interstitial Sn atom in a-SiO2 with an OH:Si ratio of 1:6, charge +2, mean over cells' lowest sites by r2SCAN meta-GGA (remark: the glass is a bond-switching model) → Bader charge of Sn 1.59 e, net spin moment 0.0 μB